DFT results

When an In atom (bonded to 6 O; 3.92 Å from the defect) at an O vacancy (charge 0; the missing O was bonded to 1 In and 3 Zn; nearest metals Zn at 1.6 Å, In at 1.7 Å, Zn at 1.8 Å, Zn at 2.8 Å and Zn at 3.3 Å) in InGaZnO4 (amorphous) is calculated with r²SCAN (remark: not checked against measurements; a learned potential made the glass; includes a lasting rearrangement of the glass; with the core hole its sign may differ), the In 1s binding energy shift without final-state effects, relative to the In average in the defect-free film is -0.23 eV and the ΔE_B(In 1s, initial state) with respect to the same site in the defect-free cell is 0.00 eV.